{"compound": "LuNi4In(100) slab", "space_group": "F-43m", "method": "DFT-r2SCAN", "remark": "on (100), with the saddle 0.40 eV below the gas", "dissociative adsorption barrier of gas-phase NH3 (r2SCAN) [eV]": 0.00}
{"compound": "HfCu6Ga4Al2(010) slab", "space_group": "Immm", "method": "DFT-r2SCAN", "remark": "on the HfGa4 side of (010), with the saddle 0.17 eV below the gas", "dissociative adsorption barrier of gas-phase NH3 (r2SCAN) [eV]": 0.00}
{"compound": "beta-FeB", "space_group": "Pnma", "system": "(210) surface", "method": "DFT-r2SCAN", "remark": "on (210), N next to B and Fe, H to Fe", "dissociative adsorption barrier of gas-phase NH3 (r2SCAN) [eV]": 0.34, "r2SCAN E_act for NH3_ads dissociation [eV]": 1.32, "NH3 dissociation TS energy (r2SCAN) [eV]": 0.34}
{"compound": "Heusler Co2TiSn", "space_group": "Fm-3m", "system": "(110) surface", "method": "DFT-r2SCAN", "remark": "on (110), with the saddle 0.37 eV below the gas", "dissociative adsorption barrier of gas-phase NH3 (r2SCAN) [eV]": 0.00}
{"compound": "ScTiC2(01-12) slab", "space_group": "R-3m", "method": "DFT-r2SCAN", "remark": "on the ScTi side of (01−12)", "dissociative adsorption barrier of gas-phase NH3 (r2SCAN) [eV]": 0.00}
{"compound": "CaHf4CN4", "space_group": "R-3m", "system": "(10-110) surface", "method": "DFT-r2SCAN", "remark": "on (1 0 −1 10), with the saddle 0.22 eV below the gas", "dissociative adsorption barrier of gas-phase NH3 (r2SCAN) [eV]": 0.00}
{"compound": "Nd5NSe4(10-110) slab", "space_group": "R-3m", "method": "DFT-r2SCAN", "remark": "on (1 0 −1 10), with the saddle 0.53 eV below the gas", "dissociative adsorption barrier of gas-phase NH3 (r2SCAN) [eV]": 0.00}
{"compound": "Ce2HfN3", "space_group": "P-3m1", "system": "(10-12) surface", "method": "DFT-r2SCAN", "remark": "on (10−12), with the saddle 0.18 eV below the gas", "dissociative adsorption barrier of gas-phase NH3 (r2SCAN) [eV]": 0.00}
{"compound": "ordered Ba1.5Sr0.5Ge(100) slab", "space_group": "P21/m", "method": "DFT-r2SCAN", "remark": "on (100), with the saddle 0.01 eV below the gas", "dissociative adsorption barrier of gas-phase NH3 (r2SCAN) [eV]": 0.00}
{"compound": "NbFe10Co18Ni4Cu2Ga13(001) slab", "space_group": "Pm", "method": "DFT-r2SCAN", "remark": "on the NbNi2Cu2Ga3 side of (001), with the saddle 0.42 eV below the gas", "dissociative adsorption barrier of gas-phase NH3 (r2SCAN) [eV]": 0.00}
{"compound": "Sc2CO(100) slab", "space_group": "I41/amd", "method": "DFT-r2SCAN", "remark": "on (100), with the saddle 0.20 eV below the gas", "dissociative adsorption barrier of gas-phase NH3 (r2SCAN) [eV]": 0.00}
{"compound": "B20 manganese silicide(100) slab", "space_group": "P213", "method": "DFT-r2SCAN", "remark": "on (100), next to Mn", "dissociative adsorption barrier of gas-phase NH3 (r2SCAN) [eV]": 0.48, "r2SCAN E_act for NH3_ads dissociation [eV]": 1.46, "NH3 dissociation TS energy (r2SCAN) [eV]": 0.48}